Formula  Symmetry  System  Functional  Remark  Result
SrRh3Zn2  P6/mmm  -  r2SCAN+SOC  -  atomic volume 17.4 Å³/atom
Al4CO4  Cmc21  Cl on the C site, 1 in every 4 substituted  TM  -  M_tot per cell 0.999 μ_B; maximum spin magnetic moment on a single atom 0.088 μ_B
Hf4FeIr3  I4/mmm  neutral Ir monovacancy (8-fold site), 32-atom supercell, referenced to the pure elements  DFT (PBEsol)  -  E_f 2.41 eV
Ba2CaPd3O6  Fmmm  Cu on the Pd site (site 2 of 2), 1 in every 6 substituted  HSE06 hybrid DFT  -  computed maximum gap around the Fermi energy 3.062 eV; computed energy gap between occupied and unoccupied states 3.062 eV; M_tot per cell 1 μ_B; maximum spin magnetic moment on a single atom 0.672 μ_B
chalcopyrite CdSnP2  -  Bi on the P site, 1 in every 16 substituted  HSE06 hybrid DFT  -  substitution energy E_sub 0.92 eV
Ba2RhAgN  P4/mmm  Au on the Ag site, 1 in every 6 substituted  r2SCAN meta-GGA  -  N(E) within ~0.4 eV of E_F 0.388 states/eV per atom
MnFeGa  I4mm  -  HSE06 hybrid DFT  doubtful: it includes the strain energy of another functional's geometry  enthalpy of formation 0.48 eV/atom
LiMnO2  Fddd  neutral Li on the Mn site, 32-atom host supercell  r2SCAN+rVV10  -  M_tot per cell 4 μ_B; maximum spin magnetic moment on a single atom 3.366 μ_B
four-layer hexagonal BaRuO3  -  Fe on the Ru site, 1 in every 8 substituted  r2SCAN+rVV10  -  DOS spin polarization near E_F -16.15 %; M_tot per cell 6.215 μ_B; maximum spin magnetic moment on a single atom 3.770 μ_B
Ge4S2SeTe  Cc  Bi substituting for Te, 1 in 4  r2SCAN+rVV10  -  substitution energy E_sub 1.23 eV
Sr2Al7Si  P-4m2  neutral Sr interstitial, 40-atom host supercell  rMS-RPBEl  -  N(E) within ~0.4 eV of E_F 0.320 states/eV per atom
Ca2Cu3ZnGa4  P-4m2  Ge on the Ga site (site 3 of 3), 1 in every 16 substituted  r2SCAN meta-GGA  doubtful: the cells may differ in a second way, such as a distortion that only some of them made, so their differences needn't come from the stated change  substitution energy E_sub -0.32 eV